First-principles data

HSE06 run on baddeleyite (ZrO2), C–Si complex (C(O)–Si(Zr)), charge +3, spin 1/2, on the O site with 3 Zr at a mean 2.09 Å, about C1 symmetry, nucleus: Si with 4 O at 1.71 to 1.84 Å and 1 C at 1.85 Å, part of the defect, 1.85 Å from the atom with the most spin (remark: the isotropic part lacks core polarization) finished: weakest principal silicon-29 hyperfine coupling = -48.3 MHz, intermediate-magnitude principal value of the ²⁹Si hyperfine tensor = -50.8 MHz, ²⁹Si principal hyperfine coupling constant of largest magnitude = -66.1 MHz
HSE06 run on alpha-quartz SiO2 (P3221), B on Si's site next to interstitial Li, charge +1, spin 1/2, about C1 symmetry, nucleus: Si with 4 O at 1.60 to 1.63 Å, 3.45 Å from the atom with the most spin (remark: the isotropic part lacks core polarization) finished: weakest principal silicon-29 hyperfine coupling = 1.30 MHz, intermediate-magnitude principal value of the ²⁹Si hyperfine tensor = 2.58 MHz, ²⁹Si principal hyperfine coupling constant of largest magnitude = 2.73 MHz